hexagonal Na2O (P-62m) by HSE -> calculated energy gap 3.30 eV
Cs2LiAgCl6 (I4/mmm) by HSE -> calculated energy gap 1.28 eV